Calculated properties

[PBEsol] Si: the Si(001) surface with 1 Ge and 2 Si added, structure 7b4038: relative energy (starting structure = 0) = 0.00 eV